formula & symmetry & case & lab value & functional & remark & result \\
\hline
RbAgHfTe2S & P21/m & - & - & r2SCAN & - & volume per atom 29.4 Å³ per atom \\
beryllia & R3m & Cl dopant on an O site & - & the study of a defect in HSE06 (with r2SCAN's lattice and size correction) & - & HSE06 depth of the Cl donor level below the CBM 1.60 eV; HSE06 defect acceptor level above the VBM 7.76 eV; HSE06 trap depth of the deepest defect level, relative to the nearest band edge 1.60 eV \\
InGa3(BO3)4 & P2_1/c & - & - & r2SCAN+rVV10 & - & energy separation to the next conduction band at the CBM 1.98 eV; closest approach in energy of the top valence band to the next lower band around the VBM 0.00 eV; minimum eigenvalue of the hole effective-mass tensor 2.25 m0; largest principal effective mass of holes 7.34 m0; depth of the highest opposite-spin valence state below the valence band maximum 0.00 eV; energy separation between the highest and second-highest valence bands at the VBM k-point 0.10 eV \\
CdZn4Te4S & Imm2 & - & - & r2SCAN+rVV10 & - & computed energy band gap 1.54 eV \\
Tb5Ag2Sb(511) & Fmmm & - & - & r2SCAN+rVV10 & - & specific surface energy 1.23 J/m2 \\
zirconium(II) bromide & P-1 & - & - & r2SCAN+rVV10 & - & net magnetization 0.00 μB/atom \\
Ac5Si4 & Pnma & - & - & r2SCAN & - & density 7.22 g/cm³; ΔE vs. competing phases 11 meV atom⁻¹; cohesion energy 4.68 eV/atom; electronic density of states at the Fermi level N(EF) 0.33 per eV per atom \\
SrCuGe & Pnma & - & - & r2SCAN & - & net magnetization 0.00 μB/atom \\
Mg2Cr8Ir4Pd9Ag(001) & P4/mmm & - & - & r2SCAN & on the MgAg side of (001), C next to Ag, O to Ag and Mg & dissociative adsorption barrier of gas-phase CO2 (r2SCAN) 0.67 eV; E_ads(dissociated CO2, adjacent fragments, r2SCAN) 0.48 eV; CO2 dissociation TS energy (r2SCAN) 0.67 eV \\
rhenium ditelluride & P-1 & - & ReTe2 (orthorhombic, Pbca): density 9.712 g/cm³ (X-ray density) & r2SCAN+rVV10 & - & density 9.40 g/cm³; ΔE vs. competing phases 60 meV atom⁻¹; cohesion energy 4.44 eV/atom \\
silver tantalate & R-3c & - & AgTaO3 (perovskite type): density 9.244 g/cm³ (X-ray cell volume) & HSE06 & - & computed smallest valence-to-conduction band separation at the same k-point 3.57 eV; density 9.20 g/cm³; ΔE vs. competing phases 8 meV atom⁻¹ \\
CsPt2Se3 & R-3m & - & - & r2SCAN & - & volume per atom 28.9 Å³ per atom \\